DFT results

Q: What does r²SCAN+D3(BJ) give for Sb2STe2 (space group P2/m) (remark: doubtful: the gap is so narrow that the bands may be inverted)?
A: The harmonic average of the effective mass of holes over crystal directions is 0.236 m₀.

Task: estimate the r2SCAN meta-GGA result for Th2Tl2Au2SeS5 (space group Amm2).
Answer: harmonic average of the effective mass of holes over crystal directions 0.806 m₀ and optical transition energy (median) 4.855 eV

Task: estimate the DFT (PBEsol) result for monoclinic yttrium gallium copper oxide Y₃GaCu₄O₈ (space group C2/m, #12) (remark: doubtful).
Answer: harmonic average of the effective mass of holes over crystal directions 3.844 m₀

Task: estimate the r2SCAN meta-GGA result for triclinic HgGaAlS₃Se (space group P1, #1).
Answer: harmonic average of the effective mass of holes over crystal directions 0.479 m₀

Q: What does DFT-LDA give for a 2D sheet of trigonal Nb₃TeCl₇ (space group P-3m1, #164) (2-layer)?
A: The harmonic average of the effective mass of holes over crystal directions is 2.391 m₀.

Task: estimate the optB88-vdW result for Cs4CuAgAs2 (space group C2/m).
Answer: harmonic average of the effective mass of holes over crystal directions 1.083 m₀

Q: What does DFT (PBEsol) give for rhombohedral Cs₃KNa₂P₃H₃ (space group R3, #146) (remark: doubtful)?
A: The harmonic average of the effective mass of holes over crystal directions is 1.333 m₀.

Q: What does AM05 give for monoclinic strontium lead zirconium oxide SrPbZr₃O₈ (space group Cm, #8) (remark: doubtful)?
A: The harmonic average of the effective mass of holes over crystal directions is 1.384 m₀.

Task: estimate the r2SCAN meta-GGA result for Li4CaSb2 (space group R-3m).
Answer: harmonic average of the effective mass of holes over crystal directions 0.297 m₀

Q: What does DFT-LDA give for a 2D sheet of monoclinic TeSe₂ (space group C2, #5) (5-layer)?
A: The harmonic average of the effective mass of holes over crystal directions is 0.432 m₀.

Q: What does SCAN+rVV10 give for gamma-Ag₂WO₄ (space group Fd-3m, #227)?
A: The harmonic average of the effective mass of holes over crystal directions is 2.403 m₀.

Q: What does LAK give for monoclinic Ga₂Al₃PSb₄ (space group C2, #5)?
A: The harmonic average of the effective mass of holes over crystal directions is 0.184 m₀.

Task: estimate the r²SCAN+D4 result for monoclinic Zn₂SeTe (space group Cm, #8).
Answer: harmonic average of the effective mass of holes over crystal directions 0.254 m₀

Q: What does DFT (PBEsol) give for K2SiAsP (space group Ima2)?
A: The harmonic average of the effective mass of holes over crystal directions is 0.839 m₀, the GH is 12.15 GPa, the modulus of elasticity (Hill average) is 31.32 GPa, the highest zone-center phonon frequency of the computed cell is 470.1 cm⁻¹, the formation energy referenced to the Ibam phases of K₂SiP₂ and K₂SiAs₂ is 2.836 meV atom⁻¹ and the Hill-averaged Poisson ratio is 0.289.

Task: estimate the HSEsol result for rhombohedral InGeTe₃ (space group R-3, #148) (remark: doubtful).
Answer: harmonic average of the effective mass of holes over crystal directions 0.571 m₀

Q: What does r2SCAN meta-GGA give for KClF2 (space group R-3m) (remark: doubtful)?
A: The harmonic average of the effective mass of holes over crystal directions is 3.376 m₀.

Task: estimate the DFT-LDA result for tetragonal rubidium aluminum oxide RbAlO₂ (space group I-42d, #122).
Answer: harmonic average of the effective mass of holes over crystal directions 1.791 m₀

Task: estimate the r²SCAN+D3(BJ) result for monoclinic NbI₃Br (space group C2/m, #12) (remark: doubtful).
Answer: harmonic average of the effective mass of holes over crystal directions 0.752 m₀

Q: What does r²SCAN+SOC give for monoclinic BaAgCuSeS (space group C2/m, #12)?
A: The harmonic average of the effective mass of holes over crystal directions is 0.662 m₀.

Task: estimate the DFT (PBEsol) result for Cs3Bi3S3TeSe2 (space group Cm) (remark: doubtful).
Answer: harmonic average of the effective mass of holes over crystal directions 0.646 m₀

Task: estimate the DFT-LDA result for a 2D sheet of monoclinic zirconium tin selenide ZrSnSe₄ (space group P2₁/m, #11) (2-layer).
Answer: harmonic average of the effective mass of holes over crystal directions 0.293 m₀

Q: What does r²SCAN+D4 give for Bi4SeS3Cl4 (space group Pm)?
A: The harmonic average of the effective mass of holes over crystal directions is 0.950 m₀.

Q: What does r2SCAN meta-GGA give for Cd3ZnTe4 (space group Pmc21)?
A: The harmonic average of the effective mass of holes over crystal directions is 0.271 m₀.

Task: estimate the rev-vdW-DF2 result for monoclinic W₄Se₂STe₅ (space group Cm, #8).
Answer: harmonic average of the effective mass of holes over crystal directions 1.647 m₀ and formation energy referenced to the Cm phases of W₄Se₃Te₅ and W₄S₃Te₅ 1.538 meV atom⁻¹